Computed values

tetragonal Cd1 Mg2 O4 Zn1 [P4mm, #99], (110)-oriented surface, thickness t = 11.0 Å; MACE-MPA-0 (machine-learned potential); surface energy γ 0.50 J/m^2
rhombohedral In1 Sb1 Se1 Te2 [R3m, #160], freestanding sheet, layer count 1; HSE06 hybrid DFT (remark: doubtful); conduction band minimum below the vacuum level 4.18 eV
rhombohedral ordered Hf0.5Ti0.5C [R-3m, #166], neutral Hf-on-Ti antisite, relative to the pure elements, supercell of 28 atoms; DFT (PBEsol) (remark: doubtful: it includes the strain energy of another functional's geometry); defect formation enthalpy ΔH_f -0.32 eV
triclinic Al1 In1 N8 Sc2 Y4 [P1, #1]; MACE-MPA-0 (machine-learned potential); S-wave velocity of the polycrystalline material 4.201 km/s; θ_D^el 585.2 K